Calculated properties

Task: estimate the r2SCAN+rVV10 result for perovskite BaZrO₃ with 1 Y_Zr and 1 Ta_Zr substitutions in 8 formula units (lowest arrangement found, stress-free, space group P4/m, pseudocubic axes a ≤ b ≤ c) (remark: not checked against measurements).
Answer: a 4.190 angstrom, unit-cell dimension b 4.190 angstrom, lattice parameter c 4.214 angstrom, volume per formula unit 74.00 Å3 and average inter-octahedral bond angle at the shared anions 173.6 degrees

Task: estimate the LDA result for polar orthorhombic HfO₂ (space group Pca2_1) with 6.25% of the cations replaced by Al and 3.12% by Mo (stress-free, one quasi-random Hf29Al2MoO64 cell) (remark: not checked against measurements).
Answer: lattice constant a 5.181 angstrom, cell length b 4.944 angstrom and lattice constant c 4.978 angstrom

Q: What does PBEsol give for layered hexagonal AlN co-doped with 8.33 cat% Ca and 8.33 cat% Zr, held flat (clamped to the wurtzite phase's (0001) plane at -1% biaxial strain, one quasi-random Al40Ca4Zr4N48 cell) (remark: not checked against measurements)?
A: The lattice constant a is 3.181 angstrom and the lattice constant c is 4.598 angstrom.

Q: What does r2SCAN+rVV10 give for layered hexagonal AlN co-doped with 8.33 cat% Mg and 8.33 cat% Hf, held flat (clamped to the wurtzite phase's (0001) plane at +2% biaxial strain, one quasi-random Al40Mg4Hf4N48 cell) (remark: not checked against measurements)?
A: The lattice constant a is 3.234 angstrom and the lattice constant c is 4.369 angstrom.